DFT results

At the DFT (r2SCAN) level, Hf3ZrN [Cm, no. 8] shows a volumetric mass density of 11.31 g/cm³, an energy above the convex hull of competing phases of 39 meV atom⁻¹, a cohesion energy of 6.72 eV/atom and an electronic DOS g(EF) of 0.30 per eV per atom. According to DFT (r2SCAN), Y3RuIn [Pm-3m, no. 221] has a net spin moment of 0.00 μ_B/atom. According to DFT (r2SCAN), Sr2NdSmMn4O12 [Cm, no. 8] (remark: 4f moments left out) has a net spin moment of 0.70 μ_B/atom. According to r²SCAN+rVV10, Rb2SnTe5 [I4/mcm, no. 140] has a volumetric mass density of 5.28 g/cm³, an energy above the convex hull of competing phases of -25 meV atom⁻¹ and a cohesion energy of 2.87 eV/atom. In experiments on Rb2SnTe5 (tetragonal), the density is 5.31 g/cm³ (X-ray density). At the DFT (r2SCAN) level, LuPtIn [P-62m, no. 189] shows an atomic volume of 20.8 Å^3/atom. According to DFT (r2SCAN), the (100) surface plane of BeAl2SiN4 [I-4, no. 82] has a surface energy σ of 4.55 J/m^2. At the r²SCAN+rVV10 level, the (016) surface plane of CuSb2F12 [P-1, no. 2] shows a surface energy σ of 0.22 J/m^2. At the DFT (r2SCAN) level, tau1-Fe3Al3Si2 shows a compression modulus of 149 GPa.